## iridium oxide (IrO3) [R-3c], neutral O vacancy, calculated in a cell of 32 atoms
HSE results
electronic DOS in a window of about ±0.4 eV centered on the Fermi energy: 0.364 states/eV per atom

## titanium tantalum germanide (TiTaGe) [P-62m]
GGA-PBEsol results
electronic DOS in a window of about ±0.4 eV centered on the Fermi energy: 0.775 states/eV per atom

## PdNiIn2 [Fm-3m]
HSE results
electronic DOS in a window of about ±0.4 eV centered on the Fermi energy: 0.311 states/eV per atom

## Rh-Ni-Al compound Rh2NiAl3 [P4/mmm], neutral Ni vacancy, calculated in a cell of 24 atoms
HSE12s results
electronic DOS in a window of about ±0.4 eV centered on the Fermi energy: 0.231 states/eV per atom

## YNi3AlB [P6/mmm], neutral Al-on-Y antisite (next to 6 B, 12 Ni and 2 Y), 36-atom cell
r2SCAN+rVV10 results
electronic DOS in a window of about ±0.4 eV centered on the Fermi energy: 0.525 states/eV per atom

## La2Co3RuGe4 [P-4m2], neutral Co vacancy (site 2 of 3), 30-atom cell
r2SCAN+rVV10 results
electronic DOS in a window of about ±0.4 eV centered on the Fermi energy: 0.583 states/eV per atom
DOS spin polarization near E_F: 6.86 %
maximum site-projected spin moment: 0.936 μ_B

## Y4BiAsTe2 [P2/m], neutral Bi vacancy, calculated in a cell of 32 atoms
MGGAC results
electronic DOS in a window of about ±0.4 eV centered on the Fermi energy: 0.436 states/eV per atom

## Co-Fe compound CoFe [P4mm], neutral Co-on-Fe antisite (site 2 of 4), calculated in a cell of 32 atoms
GGA-PBEsol results
electronic DOS in a window of about ±0.4 eV centered on the Fermi energy: 0.881 states/eV per atom
DOS spin polarization near E_F: -56.01 %
net μ_spin per cell: 68.99 μ_B
maximum site-projected spin moment: 2.759 μ_B

## Cr3Si-type V3Au, substitutional Fe impurity at the vanadium site, substitution level 1/24
GGA-PBEsol results
electronic DOS in a window of about ±0.4 eV centered on the Fermi energy: 1.361 states/eV per atom
DOS spin polarization near E_F: -2.55 %
maximum site-projected spin moment: 1.504 μ_B

## Cu-In compound CuIn5 [I4/mcm], substitutional Fe impurity at the Cu site, substitution level 1/4
HSEsol results
remark: doubtful
electronic DOS in a window of about ±0.4 eV centered on the Fermi energy: 0.287 states/eV per atom

## niobium sulfide (Nb3S4) [P63/m], substitutional Ga impurity at the Nb site, substitution level 1/12
GGA-PBEsol results
electronic DOS in a window of about ±0.4 eV centered on the Fermi energy: 0.386 states/eV per atom

## magnesium chromium manganese sulfide (Mg2CrMn3S8) [R-3m]
LDA results
electronic DOS in a window of about ±0.4 eV centered on the Fermi energy: 0.661 states/eV per atom
DOS spin polarization near E_F: 30.52 %
maximum site-projected spin moment: 4.034 μ_B

## MgLa2Pt3Sn4 [C222], Zn substituting for Sn (site 3 of 3), 1 in 12
HSE results
electronic DOS in a window of about ±0.4 eV centered on the Fermi energy: 0.367 states/eV per atom

## lanthanum aluminum silicide (LaAl2Si2) [I4/mmm], neutral Si-on-Al antisite, calculated in a cell of 45 atoms
HISS results
electronic DOS in a window of about ±0.4 eV centered on the Fermi energy: 0.416 states/eV per atom

## AuCd-type MoPt
AM05 results
electronic DOS in a window of about ±0.4 eV centered on the Fermi energy: 0.702 states/eV per atom

## hafnium telluride (Hf2Te3) [R-3], substitutional Br impurity at the Te site, substitution level 1/18
r²SCAN results
electronic DOS in a window of about ±0.4 eV centered on the Fermi energy: 0.452 states/eV per atom

## TaNb7 [I4/mmm], neutral Nb vacancy (site 1 of 3), 32-atom cell
GGA-PBEsol results
electronic DOS in a window of about ±0.4 eV centered on the Fermi energy: 1.351 states/eV per atom

## WMoGe2Si2 [Amm2], neutral Ge-on-Si antisite (next to 3 Ge, 3 Mo, 2 Si and 2 W), calculated in a cell of 36 atoms
r²SCAN results
electronic DOS in a window of about ±0.4 eV centered on the Fermi energy: 0.150 states/eV per atom

## Hf2InC MAX phase [P63/mmc], Ta substituting for Hf, 25% Ta
r²SCAN results
electronic DOS in a window of about ±0.4 eV centered on the Fermi energy: 0.301 states/eV per atom

## Hf-Zr-Pd compound Hf2ZrPd9 [P4/mmm]
HSE results
remark: doubtful: the average over energy may be far from the value at the Fermi level itself, and can even change the other way
electronic DOS in a window of about ±0.4 eV centered on the Fermi energy: 0.347 states/eV per atom

## Pt-Ag-Zn compound Pt5AgZn6 [Cmmm], neutral Pt vacancy (site 3 of 3), calculated in a cell of 36 atoms
BEEF-vdW results
electronic DOS in a window of about ±0.4 eV centered on the Fermi energy: 0.234 states/eV per atom

## Hf-Fe-Pd compound HfFe4Pd [F-43m], neutral Pd-on-Hf antisite, calculated in a cell of 24 atoms
MVS results
electronic DOS in a window of about ±0.4 eV centered on the Fermi energy: 0.682 states/eV per atom
DOS spin polarization near E_F: -56.16 %
net μ_spin per cell: 41.84 μ_B
maximum site-projected spin moment: 2.769 μ_B

## Sc-Zr-Ga compound ScZrGa4 [Imm2]
HSE results
electronic DOS in a window of about ±0.4 eV centered on the Fermi energy: 0.323 states/eV per atom

## TaNbW4Mo2 [P-4m2], neutral W vacancy (site 1 of 3), 32-atom cell
GGA-PBEsol results
electronic DOS in a window of about ±0.4 eV centered on the Fermi energy: 0.620 states/eV per atom

## Ti4CrCN4 [R-3m], neutral Ti-on-Cr antisite, calculated in a cell of 40 atoms
mBEEF results
electronic DOS in a window of about ±0.4 eV centered on the Fermi energy: 0.375 states/eV per atom
DOS spin polarization near E_F: -5.42 %
net μ_spin per cell: 5.566 μ_B
maximum site-projected spin moment: 2.565 μ_B

## Ti3ZnCN [P-3m1], neutral Zn-on-Ti antisite (next to 3 N), calculated in a cell of 48 atoms
r²SCAN results
electronic DOS in a window of about ±0.4 eV centered on the Fermi energy: 0.416 states/eV per atom

## MnFeCo2 [I-4m2], neutral Fe-on-Mn antisite, 32-atom cell
HSE results
electronic DOS in a window of about ±0.4 eV centered on the Fermi energy: 0.298 states/eV per atom
DOS spin polarization near E_F: -46.63 %
net μ_spin per cell: 81.02 μ_B
maximum site-projected spin moment: 3.727 μ_B

## ruthenium copper oxide (Ru2CuO6) [P42/mnm], neutral interstitial H atom, calculated in a cell of 36 atoms
HSE results
remark: doubtful: the run may have ended in a false, metastable or unconverged electronic or spin state
electronic DOS in a window of about ±0.4 eV centered on the Fermi energy: 0.385 states/eV per atom

## vanadium selenide (V5Se4) [I4/m]
r²SCAN results
electronic DOS in a window of about ±0.4 eV centered on the Fermi energy: 0.714 states/eV per atom

## zirconium tantalum oxide (ZrTaO4) [P21/c]
HSE results
electronic DOS in a window of about ±0.4 eV centered on the Fermi energy: 0.397 states/eV per atom

## zirconium aluminum boride (ZrAl17B36) [R-3m]
HSE results
electronic DOS in a window of about ±0.4 eV centered on the Fermi energy: 0.091 states/eV per atom

## Cu-Zn compound Cu3Zn [I4/mmm]
r2SCAN+rVV10 results
electronic DOS in a window of about ±0.4 eV centered on the Fermi energy: 0.263 states/eV per atom